DFT results

According to r2SCAN-L, ScTiIr (#62) has a DOS within ~0.4 eV of E<sub>F</sub> of 0.948 states/eV per atom. According to PBEsol, an iridium substitutional on vanadium (12-fold site) in V<sub>3</sub>B<sub>2</sub> (#127) (1-in-18 replacement) has a DOS within ~0.4 eV of E<sub>F</sub> of 0.431 states/eV per atom. According to PBEsol, a molybdenum substitutional on tantalum (site 1 of 2) in Ta<sub>3</sub>Nb<sub>4</sub> (#139) (1-in-15 replacement) has a DOS within ~0.4 eV of E<sub>F</sub> of 1.329 states/eV per atom. At the r²SCAN level, Hf4Mo3 (C2/m) shows a DOS within ~0.4 eV of E<sub>F</sub> of 1.120 states/eV per atom. At the r2SCAN+rVV10 level, a nickel substitutional on iron in FePd<sub>7</sub> (#225) (1-in-4 replacement) shows a DOS within ~0.4 eV of E<sub>F</sub> of 1.051 states/eV per atom, a degree of spin polarisation around E<sub>F</sub> of -49.15 %, a net spin magnetisation per cell of 22.27 μ_B and a largest single-site spin moment (m<sub>max</sub>) of 3.636 μ_B. According to HSE12, a bismuth substitutional on tin in Au<sub>7</sub>AgIn<sub>2</sub>Sn<sub>2</sub> (#12) (1-in-4 replacement) (remark: doubtful) has a DOS within ~0.4 eV of E<sub>F</sub> of 0.272 states/eV per atom. At the HSE06 level, Ta<sub>2</sub>Pd<sub>9</sub>Au (#123) shows a DOS within ~0.4 eV of E<sub>F</sub> of 0.174 states/eV per atom. According to r2SCAN-L, ZrTi<sub>2</sub>TaN<sub>4</sub> (#10) has a DOS within ~0.4 eV of E<sub>F</sub> of 0.431 states/eV per atom. At the rSCAN level, InGe (#123) shows a DOS within ~0.4 eV of E<sub>F</sub> of 0.456 states/eV per atom. At the HSE06 level, a ruthenium substitutional on cobalt (site 1 of 4) in Co<sub>4</sub>Si<sub>5</sub> (#11) (1-in-16 replacement) shows a DOS within ~0.4 eV of E<sub>F</sub> of 0.153 states/eV per atom. According to r2SCAN+SOC, an indium substitutional on magnesium in Mg<sub>2</sub>Pt<sub>9</sub>Ag (#123) (1-in-8 replacement) has a DOS within ~0.4 eV of E<sub>F</sub> of 0.744 states/eV per atom. According to MS-B86bl, an aluminum substitutional on ruthenium in L12 NbRu<sub>3</sub> (1-in-24 replacement) has a DOS within ~0.4 eV of E<sub>F</sub> of 1.020 states/eV per atom. At the PBEsol level, a sodium substitutional on bismuth (site 2 of 2) in rhombohedral BaBiO<sub>3</sub> (1-in-8 replacement) shows a DOS within ~0.4 eV of E<sub>F</sub> of 0.111 states/eV per atom. At the mBEEF level, Zr<sub>5</sub>TiN<sub>6</sub> (#164) shows a DOS within ~0.4 eV of E<sub>F</sub> of 0.343 states/eV per atom. According to r²SCAN, La<sub>2</sub>Cu<sub>4</sub>P<sub>3</sub> (#119) has a DOS within ~0.4 eV of E<sub>F</sub> of 0.446 states/eV per atom. According to r2SCAN+SOC, a copper substitutional on zinc in La<sub>2</sub>Rh<sub>3</sub>Zn (#166) (1-in-4 replacement) has a DOS within ~0.4 eV of E<sub>F</sub> of 0.476 states/eV per atom.